Computed values

Crystal, System, Functional, Remark, Result
"methylated amorphous SiO2 (a model of SiOCH), with 2.8 Si-CH3 and 1.4 OH per nm², carrying the product of O-H* + Ru(cymene)(chd) → O-Ru(cymene)(chd·H)*", "reaction Ru(cymene)(chd·H)* + H2 → RuH(cymene)* + chd·H2, 1.45 nm² slab cell, gas phase at 10 Pa", transition-state theory on optB88-vdW//r2SCAN+rVV10, not checked against measurements; a higher saddle may lie on the way; a lower path may exist; one patch of a glass that a learned potential made; the slab may have a lower form, "Arrhenius activation energy at 250 °C, relative to the adsorbed state 0.71 eV; log10 of the surface reaction rate constant relative to the adsorbed state, k in s⁻¹, T = 250 °C 4.8; log10 of the reverse rate constant in s⁻¹ at 250 °C 7.1; log10 of the reaction probability per impingement at T = 250 °C -7.9"
clean (110) facet of W, "reaction MoCp2H2 → MoH(C5H5)2* + H* (MoCp2H2 = bis(cyclopentadienyl)dihydridomolybdenum) at a full inhibitor layer of (dimethylamino)trimethylsilane (bound by SiMe3(NMe2) → SiC5H14N* + ½ H2; 2.0 per nm²), less one molecule per cell,, 1.48 nm² slab cell, gas phase at 10 Pa", transition-state theory on optB88-vdW//r2SCAN+rVV10, "not checked against measurements; from a constrained structure, not a true saddle; with estimated vibrations", "Arrhenius activation energy at 250 °C, relative to the adsorbed state 0.34 eV; log10 of the surface reaction rate constant relative to the adsorbed state, k in s⁻¹, T = 250 °C 9.8; log10 of the reaction probability per impingement at T = 250 °C 0.0"
bare Ru(0001), "reaction HfCp(NMe2)3 → C11H22HfN3* + H* (by C-H scission; HfCp(NMe2)3 = (cyclopentadienyl)tris(dimethylamido)hafnium) at a full inhibitor layer of aniline (bound by aniline → C6H6N* + ½ H2; 1.9 per nm²), less one molecule per cell,, 1.57 nm² cell, gas at 10 Pa", transition-state theory on rev-vdW-DF2//r2SCAN+rVV10, not checked against measurements; with estimated vibrations, "Arrhenius activation energy at 250 °C, relative to the adsorbed state 0.45 eV; log10 of the surface reaction rate constant relative to the adsorbed state, k in s⁻¹, T = 250 °C 8.8; log10 of the reverse rate constant in s⁻¹ at 250 °C 3.1; log10 of the reaction probability per impingement at T = 250 °C 0.0"
bare Cu(111), "reaction Hf(NO3)4 → HfN4O12* (with its ring open) at a full inhibitor layer of butanethiol (bound by BuSH → C4H9S* + ½ H2; 6.1 per nm²), 1.48 nm² cell, gas at 10 Pa", transition-state theory on rev-vdW-DF2//r2SCAN+rVV10, "not checked against measurements; a higher saddle may lie on the way; a surface atom is drawn up, over an unknown barrier; an unconfirmed saddle; with estimated vibrations", "Arrhenius activation energy at 250 °C, relative to the adsorbed state 2.71 eV; log10 of the surface reaction rate constant relative to the adsorbed state, k in s⁻¹, T = 250 °C -13.1; log10 of the reaction probability per impingement at T = 250 °C -25.4"
a-Si3N4 surface bearing 4.3 NH2 groups and 4.3 NH groups per nm², "reaction N-H* + HfCp(NMe2)3 → N-Hf(C5H5)(NMe2)2* + HNMe2 (HfCp(NMe2)3 = (cyclopentadienyl)tris(dimethylamido)hafnium) at a full inhibitor layer of acetylacetone (enol) (bound by Hacac + NH2* → C5H7O2* + NH3; 3.4 per nm²), less one molecule per cell,, 1.16 nm² slab cell, gas phase at 10 Pa", transition-state theory on r2SCAN+rVV10, "not checked against measurements; from a constrained structure, not a true saddle; its edge-sharing tetrahedra may be unusually reactive; one patch of a glass that a learned potential made; the slab has a lower form; with estimated vibrations", "Arrhenius activation energy at 250 °C, relative to the adsorbed state 2.14 eV; log10 of the first-order pre-exponential factor for reaction of the adsorbed species in s⁻¹ at 250 °C 11.0; log10 of the surface reaction rate constant relative to the adsorbed state, k in s⁻¹, T = 250 °C -9.6; log10 of the reaction probability per impingement at T = 250 °C -21.0"
clean TiN (100) facet, "reaction [C2H3O2]* + HfCl4 → Cl* + [C2H3O2]HfCl3* at a full inhibitor layer of acetic acid (bound by AcOH → C2H3O2* + ½ H2; 5.6 per nm²), 1.78 nm² slab cell, gas phase at 10 Pa", transition-state theory on rev-vdW-DF2//r2SCAN+rVV10, "not checked against measurements; from a constrained structure, not a true saddle; with estimated vibrations", "Arrhenius activation energy at 250 °C, relative to the adsorbed state 1.44 eV; log10 of the surface reaction rate constant relative to the adsorbed state, k in s⁻¹, T = 250 °C -2.3; log10 of the reaction probability per impingement at T = 250 °C -17.1"
OH-terminated amorphous Al2O3 (7.2 OH nm⁻²), "reaction [C6H6N]* + Mo(MeCp)(CO)2(NO) → [C6H6N]Mo(MeCp)(CO)(NO)* + CO (Mo(MeCp)(CO)2(NO) = dicarbonyl(methylcyclopentadienyl)(nitrosyl)molybdenum) at a full inhibitor layer of aniline (bound by aniline + OH* → C6H6N* + H2O; 4.5 per nm²), 1.11 nm² slab cell, gas phase at 10 Pa", transition-state theory on HSE06-D3(BJ)//r2SCAN+rVV10, "not checked against measurements; from a constrained structure, not a true saddle; one patch of a glass that a learned potential made; the slab has a lower form; with estimated vibrations", "Arrhenius activation energy at 250 °C, relative to the adsorbed state 4.90 eV; log10 of the surface reaction rate constant relative to the adsorbed state, k in s⁻¹, T = 250 °C -35.9; log10 of the reaction probability per impingement at T = 250 °C -48.7"
OH-terminated amorphous HfO2 (6.7 OH nm⁻²), "reaction [C6H5S]* + HfCl4 → Cl* + [C6H5S]HfCl3 at a full inhibitor layer of benzenethiol (bound by PhSH + OH* → C6H5S* + H2O; 4.2 per nm²), 1.19 nm² slab cell, gas phase at 10 Pa", transition-state theory on ωB97M-V//r2SCAN+rVV10, not checked against measurements; one patch of a glass that a learned potential made; other bonds change too; with estimated vibrations, "Arrhenius activation energy at 250 °C, relative to the adsorbed state 0.79 eV; log10 of the surface reaction rate constant relative to the adsorbed state, k in s⁻¹, T = 250 °C 5.5; log10 of the reaction probability per impingement at T = 250 °C -5.7"